Simulation summary

Formula & Case & Method & Remark & Result \\
\hline
clean Re(0001) single-crystal surface & ordered monolayer of the carboxylic acid C19H38O2 (R-COOH → RCOO* + ½ H2, R = octadecyl), molecules packed at 3.81 per nm², 1 to a cell & BEEF-vdW on rev-vdW-DF2 geometries & not checked against measurements & energy of reaction per attached molecule starting from the unfunctionalised substrate and the gas (negative if downhill) -2.37 eV; bare-surface work function Φ0 5.24 eV \\
reaction Co(CH3N(CH3)CH2CHN(CH3)CH3)Cl2* → CoCl2* + CH3N(CH3)CH2CHN(CH3)CH3* on Co/Si-terminated CoSi2(110) & - & RPBE//rev-vdW-DF2 & this method puts whole depositions too far uphill & ΔE_rxn (species adsorbed separately) -0.96 eV \\